Computed values

Calculations on Ga3PSb2 (I4/mmm) with GGA-PBE yield a density of states within about 0.2 eV of the Fermi energy of 0.480 states/eV per atom.